First-principles data

NbV2Ga2 in P4/mbm, neutral Ga vacancy, 30-atom cell, from the pure elements by r2SCAN => defect formation energy 3.21 eV
B6 Ca1 Cr2 in Immm, orthorhombic, neutral interstitial N, 27-site supercell, all Δμ = 0 relative to the elemental phases by HSE06 (remark: doubtful: it includes the strain energy of another functional's geometry) => defect formation energy 2.84 eV
Ga3 Ge1 Pd4 Y2 in P-4m2, tetragonal, neutral antisite Y on the Pd sublattice (site 1 of 3), 30-site supercell, all Δμ = 0 relative to the elemental phases by HSE06 (remark: doubtful: it includes the strain energy of another functional's geometry) => defect formation energy 1.74 eV
Ba2AgZn3Sn4 in P-4m2, neutral Sn vacancy (site 3 of 3), 30-atom cell, from the pure elements by r2SCAN+SOC => defect formation energy 1.87 eV
Al6 Ti1 W1 in C2/m, monoclinic, neutral vacant Al site (next to 8 Al, 3 Ti and 1 W), 24-site supercell, all Δμ = 0 relative to the elemental phases by PBEsol => defect formation energy 2.22 eV
Ga4Al3N7 in Cm, neutral Al-on-Ga antisite (site 4 of 4), 28-atom cell, from the pure elements by PET-OMat-S (machine-learned potential) => defect formation energy -1.85 eV
Ge1 Pt2 in I4/mmm, tetragonal, neutral vacant Ge site, 24-atom supercell, Ge-rich conditions by PBEsol => defect formation energy 2.84 eV
NaCuClI in P3m1, neutral Na interstitial, 36-atom cell, from the pure elements by N12 (remark: doubtful: it includes the strain energy of another functional's geometry) => defect formation energy 0.76 eV
BiSbTe in Pnma, neutral Bi vacancy, 24-atom cell, from the pure elements by PBEsol => defect formation energy 1.25 eV
Cd3 Mg3 S5 Se1 in Pm, monoclinic, neutral vacant Cd site (next to 3 S and 1 Se), 24-site supercell, all Δμ = 0 relative to the elemental phases by PBEsol (remark: doubtful) => defect formation energy 3.94 eV
Ge1 S2 Se6 Sn3 in P3m1, trigonal, neutral antisite S on the Se sublattice (site 2 of 6), 36-site supercell, all Δμ = 0 relative to the elemental phases by HSE06+D3(BJ) (remark: doubtful: it includes the strain energy of another functional's geometry) => defect formation energy -0.23 eV
AgCu4Zn8 in C2/m, neutral Zn vacancy (site 3 of 4), 26-atom cell, from the pure elements by r2SCAN (remark: doubtful) => defect formation energy 1.24 eV
orthorhombic CsPbCl3 in Pnma, neutral Cl vacancy (site 1 of 2), 40-atom cell, from the pure elements by AM05 (remark: doubtful: it includes the strain energy of another functional's geometry) => defect formation energy 3.11 eV
Hg1 Te3 Zn2 in Pm, monoclinic, neutral vacant Zn site (site 3 of 4), 24-site supercell, all Δμ = 0 relative to the elemental phases by r2SCAN+D3(BJ)-ATM+SOC => defect formation energy 1.96 eV
Co1 Fe3 Ni6 Pd2 in Pm, monoclinic, neutral antisite Ni on the Pd sublattice (next to 2 Co, 4 Fe, 4 Ni and 2 Pd), 24-site supercell, all Δμ = 0 relative to the elemental phases by r2SCAN+rVV10 (remark: doubtful: it includes the strain energy of another functional's geometry) => defect formation energy -0.02 eV
Co12 Nb1 Ta1 W2 in P3m1, trigonal, neutral antisite Ta on the Co sublattice (next to 8 Co, 1 Nb and 3 W), 48-site supercell, all Δμ = 0 relative to the elemental phases by r2SCAN (remark: doubtful: the cells may be in different spin or electronic states, so their differences needn't come from the stated change) => defect formation energy -0.01 eV